the gas-phase addition MoO2(acac)2 + Si2H6 → MoO(SiH3O)(SiH3)(acac)2, acac: acetylacetonate / ωB97M-V//ωB97X-D3(BJ) / transmission coefficient κ (Eckart tunneling, highest TS, 100 °C): 1 / transmission coefficient κ (Eckart tunneling, highest TS, 200 °C): 1 / transmission coefficient κ (Eckart tunneling, highest TS, 300 °C): 1 / transmission coefficient κ (Eckart tunneling, highest TS, 400 °C): 1
gas-phase reaction MoCp2 + SiH3NHSiH3 → MoH(N(SiH3)2)Cp2, second reactant: a molecular model of an imide bridge; surface modeled: silicon nitride / ωB97M-V//ωB97X-D3(BJ) / Eckart-barrier tunneling enhancement factor at the highest saddle point of the singlet route at 100 °C: 2.5 / Eckart-barrier tunneling enhancement factor at the highest saddle point of the singlet route at 200 °C: 1.7 / Eckart-barrier tunneling enhancement factor at the highest saddle point of the singlet route at 300 °C: 1.4 / Eckart-barrier tunneling enhancement factor at the highest saddle point of the singlet route at 400 °C: 1.3
the gas-phase protolysis WCl6 + PH3 → W(PH2)Cl5 + HCl / ωB97M-V//ωB97X-D3(BJ) / transmission coefficient κ (Eckart tunneling, highest TS, 100 °C): 1.2 / transmission coefficient κ (Eckart tunneling, highest TS, 200 °C): 1.1 / transmission coefficient κ (Eckart tunneling, highest TS, 300 °C): 1.1 / transmission coefficient κ (Eckart tunneling, highest TS, 400 °C): 1.1
protonolysis reaction Sn(CH₃)₄(g) + PH₃(g) → Sn(CH₃)₃(PH₂)(g) + CH₄(g) / ωB97M-V//ωB97X-D3(BJ) / transmission coefficient κ (Eckart tunneling, highest TS, 100 °C): 6.4 / transmission coefficient κ (Eckart tunneling, highest TS, 200 °C): 2.6 / transmission coefficient κ (Eckart tunneling, highest TS, 300 °C): 1.9 / transmission coefficient κ (Eckart tunneling, highest TS, 400 °C): 1.5
protonolysis reaction MoClF₅(g) + HCl(g) → MoCl₂F₄(g) + HF(g) / ωB97M-V//ωB97X-D3(BJ) / transmission coefficient κ (Eckart tunneling, highest TS, 100 °C): 1.2 / transmission coefficient κ (Eckart tunneling, highest TS, 200 °C): 1.1 / transmission coefficient κ (Eckart tunneling, highest TS, 300 °C): 1.1 / transmission coefficient κ (Eckart tunneling, highest TS, 400 °C): 1.1
the gas-phase protolysis Co(EtCp)2 + HCOOH → Co(EtCp)(HCOO) + EtCpH, EtCpH: 1-ethylcyclopentadiene / ωB97M-V//ωB97X-D3(BJ) / Eckart tunneling factor at the highest transition state at 100 °C, quartet path: 3 / Eckart tunneling factor at the highest transition state at 200 °C, quartet path: 1.9 / Eckart tunneling factor at the highest transition state at 300 °C, quartet path: 1.6 / Eckart tunneling factor at the highest transition state at 400 °C, quartet path: 1.4
protonolysis reaction Al(CH₃O)₂(CH₃)(g) + CH₃OH(g) → Al(CH₃O)₃(g) + CH₄(g) / ωB97M-V//ωB97X-D3(BJ) / transmission coefficient κ (Eckart tunneling, highest TS, 100 °C): 1 / transmission coefficient κ (Eckart tunneling, highest TS, 200 °C): 1 / transmission coefficient κ (Eckart tunneling, highest TS, 300 °C): 1 / transmission coefficient κ (Eckart tunneling, highest TS, 400 °C): 1
the gas-phase ligand exchange SiH3N(CH3)2 + TiCl4 → SiH2ClN(CH3)2 + TiHCl3 / ωB97M-V//ωB97X-D3(BJ) / transmission coefficient κ (Eckart tunneling, highest TS, 100 °C): 1 / transmission coefficient κ (Eckart tunneling, highest TS, 200 °C): 1 / transmission coefficient κ (Eckart tunneling, highest TS, 300 °C): 1 / transmission coefficient κ (Eckart tunneling, highest TS, 400 °C): 1
the gas-phase protolysis SiH2ClOH + H2O → SiH2(OH)2 + HCl / ωB97M-V//ωB97X-D3(BJ) / transmission coefficient κ (Eckart tunneling, highest TS, 100 °C): 1 / transmission coefficient κ (Eckart tunneling, highest TS, 200 °C): 1 / transmission coefficient κ (Eckart tunneling, highest TS, 300 °C): 1 / transmission coefficient κ (Eckart tunneling, highest TS, 400 °C): 1